monoclinic Cd4S4SeZn (#8), uniaxial [010] strain of -1.2%
functional: BLYP
total energy per atom referenced to zero strain: 0.660 meV/atom
uniaxial stress (+ tensile, − compressive): -0.678 GPa

Ni4GeSi (Pmn21), +2% uniaxial strain along [010], other dimensions held
functional: PBE
DOS near EF (about ±0.4 eV): 0.438 states/eV per atom

Heusler AlNbRu2
functional: PBE
formation energy: -0.64 eV/atom

monoclinic Al2CoNi (#10), +0.75% (010) biaxial strain
functional: WC
DOS near EF (about ±0.2 eV): 0.710 states/eV per atom
mean Fermi velocity ⟨vF⟩: 3.366 10⁵ m/s
spin polarization near EF: -34.28 %
largest local spin magnetic moment μ_spin: 0.666 μ_B

trigonal MoSSe (#164)
functional: SCAN
remark: doubtful: it includes the strain energy of another functional's geometry
formation energy: -0.80 eV/atom

tetragonal AlNbO6Pb2 (#123), uniaxial [110] strain of +3%
functional: HSE06@PBE
calculated band gap Eg: 2.37 eV

rhombohedral CGe4Si4Sn (#160)
functional: r²SCAN+rVV10
calculated band gap Eg: 0.00 eV

AlSc3O6 (R3), +3% uniaxial strain along [0001], other dimensions held
functional: PBE
remark: doubtful
average electron effective mass: 2.65 m_e

tetragonal BaO6SrTi2 (#107)
functional: PBEsol
average electron effective mass: 0.57 m_e

tetragonal Br2CdCsI (#123)
functional: PBE
remark: doubtful: the gap is so narrow that the bands may be inverted
orientationally averaged effective hole mass (harmonic average): 1.108 m_e

GaInSSe, 2D sheet, isotropic in-plane strain of +1%
functional: PBEsol
average electron effective mass: 0.20 m_e

TiS (P-6m2), +2% uniaxial strain along [0001]
functional: PBEsol
remark: doubtful
DOS near EF (about ±0.2 eV): 0.177 states/eV per atom

cubic H3KSn (#221)
functional: PET-OMat-S (machine-learned potential)
volume: 16.7 Å^3/atom

tetragonal NbO4V (#119), spin polarization neglected
functional: PBEsol
DOS near EF (about ±0.4 eV): 0.459 states/eV per atom

monoclinic GeN8Si5 (#6), -1.5% (001) biaxial strain
functional: PBE
average electron effective mass: 0.47 m_e

rhombohedral As2Ga5P3 (#160)
functional: LDA
remark: doubtful: it includes the strain energy of another functional's geometry
formation energy: -0.34 eV/atom